Formula & Case & Method & Remark & Transition level above valence band of amorphous Hf0.5Zr0.5O2 (+3/+2) [eV] \\
\hline
oxygen vacancy with 2 incorporated hydrogen atoms near the interface of amorphous Hf$_{0.5}$Zr$_{0.5}$O$_{2}$ on amorphous SiO$_{2}$ & 1.2 angstroms inside the Hf$_{0.5}$Zr$_{0.5}$O$_{2}$ (amorphous) from interface 1 & TASK & one site in one model; a metastable level in HSE06; the passivant doesn't stay bonded at the defect; its depth differs with its charge; the same calculation in HSE06 missed its lab check & 0.24 \\